Calculated properties

crystal, space group, system, functional, remark, result
HfO2/SiO2 on Si(001), -, Si atom (bonded to 3 O at 1.61 to 1.70 Å and 1 Si at 2.38 Å; 1.1 Å from the defect's centre; 1.2 Å into the amorphous SiO2 from the SiO2/HfO2 interface nearest the channel's upper face) at an O vacancy (charge 0; 1.6 Å into the amorphous SiO2 from the SiO2/HfO2 interface nearest the channel's upper face) in a stack, r2SCAN ΔSCF on HSE06 geometries, atoms' shifts narrowly missed their lab check; one small model of the interface; a final state kept from drawing electrons into an empty level; the frozen core made Si's shifts 12% too large in test molecules; includes this model's interface dipole, Si 2p core-level shift relative to the mean binding energy inside defect-free Si 3.31 eV
"clean, 2×1-reconstructed (001) face of silicon", -, "band of the antisymmetric C-H stretch of CH3 bonded to Si (2 modes per cell) at the reacting site after the step SiH3CH3(g) → SiH2CH3* + H* (at the two atoms of one dimer (bare Si and bare Si)), cell area 2.4 nm²", rev-vdW-DF2, not checked against measurements; the product may have lower forms, out-of-plane IR intensity per cell 3.2 km/mol
RuAl, Pm-3m, "niobium diffusion by exchange with a vacancy, substituting for Al, as a complex with a vacant Al site", r2SCAN, not checked against measurements; the vacancy wasn't relaxed in its final electronic state; in the lowest pair an atom of Ru has filled the Al vacancy and left its own site empty, "Eb(solute–vacancy), with Eb > 0 for attraction 0.01 eV"
single Cl atom inserted into amorphous TaC, -, "average over simulation cells, lowest-energy site half occupied, in equilibrium with Cl2 treated as an ideal gas", RPBE on rescaled r2SCAN geometries, "not checked against measurements; the glass itself settled at a site, which makes this unsure; a cell of the glass isn't fully settled; a most stable site has a host atom moved to another place, and a lower one may have been missed; a site's energy may be too low, if the glass itself settled; a learned potential made the glass", log₁₀[p_gas(25 °C)/bar] 6.3; log₁₀[p_gas(100 °C)/bar] 6.9; log₁₀[p_gas(400 °C)/bar] 7.8
amorphous Al3O3N, -, "reaction Al-N + H2 → Al-H + H-N of one molecule with one Al-N bond, at one 1.93 Å bond picked for a low product, with the attacked Al bonded to 2 O and 2 N, and the leaving N to 4 Al at angles of 100°, 107° and 107° to the bond", rev-vdW-DF2 on r2SCAN+rVV10 geometries, not checked against measurements; a learned potential made the glass; other bonds change too; the search is unsure in glasses with a metal, insertion energy of the intact molecule from the gas phase to a site beside the bond in the empty glass 1.30 eV
pristine p(2×2)-reconstructed Ge(100) with buckled dimers, -, "C atom (in C2H6In; bonded to 3 H and In; one of 2 alike) of the adsorbed product of the step InMe3 → InMe2* + Me*, adsorbed at an areal density of 0.78/nm²", PBEsol ΔSCF on r2SCAN+rVV10 geometries, "its lab check passed, but had no case like this; the product may have lower forms", "C 1s binding energy (referenced to the vacuum level of the adsorbate-free surface, calibrated to one measured line) 287.98 eV"
amorphous indium zinc oxide with an atomic In:Zn ratio of 1:2, -, "O atom (bonded to 2 In and 2 Zn; 3.43 Å from the defect) at interstitial H (charge +1; as a hydroxyl; nearest metals Zn at 2.3 Å, In at 2.5 Å, In at 2.6 Å, In at 2.8 Å and In at 2.9 Å)", r2SCAN, "not checked against measurements; a learned potential made the glass; without the cell's charged background, about 0.2 eV higher per unit of positive charge; with the core hole its sign may differ", "initial-state O 1s core-level binding energy shift relative to the O average in the defect-free film 0.27 eV; O 1s binding energy shift without final-state effects, relative to the same atom in the absence of the defect -0.05 eV"
amorphous In-Ga-Zn oxide (In:Ga:Zn = 1:3:2), -, "O atom (bonded to 2 Ga and 1 Zn; 2.73 Å from the defect) at an O vacancy with one H 2.5 Å away (charge -1; as H on metal; the missing O was bonded to 2 In, 1 Ga and 1 Zn; the metals nearest to the vacant site are In at 1.8 Å, In at 1.9 Å, Ga at 2.3 Å, Zn at 2.5 Å and Zn at 3.7 Å)", r2SCAN, "not checked against measurements; a learned potential made the glass; metals trap two of the electrons, and in HSE06 such forms are almost never as stable as charge +1; without the cell's charged background, about 0.2 eV higher per unit of positive charge; with the core hole its sign may differ", "initial-state O 1s core-level binding energy shift relative to the O average in the defect-free film -0.09 eV; O 1s binding energy shift without final-state effects, relative to the same atom in the absence of the defect 0.23 eV"
amorphous In-Ga-Zn-O (In:Ga:Zn = 3:1:1), -, "O atom (bonded to 2 In and 1 Ga; 2.56 Å from the defect) at an O vacancy holding one H (charge +1; as H on metal; the missing O was bonded to 2 In, 1 Ga and 1 Zn; nearest metals Ga at 1.7 Å, In at 2.2 Å, In at 2.3 Å, Zn at 2.7 Å and Ga at 3.2 Å)", r2SCAN, "not checked against measurements; a learned potential made the glass; includes a lasting rearrangement of the glass; without the cell's charged background, about 0.2 eV higher per unit of positive charge; with the core hole its sign may differ", "initial-state O 1s core-level binding energy shift relative to the O average in the defect-free film -0.12 eV; O 1s binding energy shift without final-state effects, relative to the same atom in the absence of the defect -0.05 eV"
monoclinic HfO2, P21/c, "carbon dopant on an oxygen site next to a missing oxygen atom, first O site 4-coordinate by Hf, mean 2.20 Å, second O site 3-coordinate by Hf, mean 2.08 Å, spin-only moments 1 μB (charge +3) and 0 μB (charge +2), charge +3 in a higher-lying local minimum", DD-r2SCAN, "it has rearranged away from the named sites; one charge is never the lowest (negative U); such barriers missed their lab check, and real ones can be far lower", "ΔEb for electron capture, q = +3 (classical, from potential energy curves along the configuration coordinate) 2.41 eV; nonradiative electron capture barrier in the Marcus approximation, charge state +3 before capture 2.14 eV"
gaseous SnCl(OH), -, name: chloro(hydroxo)tin, binary-encounter-Bethe (BEB) theory on G0W0 levels//ωB97X-D3(BJ), not checked against measurements, total cross section for ionization by electron impact at 12 eV 0.363 Å²; total cross section for ionization by electron impact at 15 eV 1.79 Å²; total cross section for ionization by electron impact at 20 eV 4.08 Å²; total cross section for ionization by electron impact at 30 eV 6.99 Å²; total cross section for ionization by electron impact at 50 eV 9.17 Å²; total cross section for ionization by electron impact at 70 eV 9.50 Å²
zinc-blende InP, F-43m, "Ga on P's site, charge +4, atom: P with 4 In at 2.55 to 2.72 Å and 1 Ga at 2.70 Å, 2.7 Å from the defect", PBEsol ΔSCF on r2SCAN geometries, "such values missed their lab check, which had only other elements; one k-point can split like atoms by about 0.3 eV", binding-energy shift of the P 2p photoemission peak from its position in the defect-free material 1.10 eV
Ru, P63/mmc, "ordered substitutional alloy with In occupying 1/16 of the Ru sites, charge-neutral Ru15In cell with P-6m2 symmetry, under [0001] uniaxial tensile stress, remaining stresses zero", r2SCAN, "run without spin, though a magnetic state lies lower at the highest stress", deformation energy ΔE at 15% strain in tension 276.3 meV/atom; deformation energy ΔE at 17.5% strain in tension 335.7 meV/atom
"dissociation of adsorbed SiCl2N(CH3)2 into adsorbed N(CH3)2 and SiCl2 on the (110) surface of tetragonal MoSi2, Mo/Si-terminated", -, -, r2SCAN+rVV10//rev-vdW-DF2, the same calculation in rev-vdW-DF2 missed its lab check, "ETS − EIS, with the adsorbed reactant as initial state 1.12 eV"
gaseous SnMe3(acac), -, name: (acetylacetonato)trimethyltin, binary-encounter-Bethe (BEB) theory on G0W0 levels//ωB97X-D3(BJ), not checked against measurements, electron energy at the ionization cross section maximum 74 eV
"bare Si0.5Ge0.5(100), with buckled dimers (p(2×2))", -, "C atom (bonded to 3 H and C) of intact adsorbed EtOH, coverage 0.82 per nm²", HSE06 ΔSCF on r2SCAN+rVV10 geometries, not checked against measurements; one random arrangement of the alloy, core-level C 1s binding-energy shift relative to C bonded to 3 H and C in gaseous EtOH -0.01 eV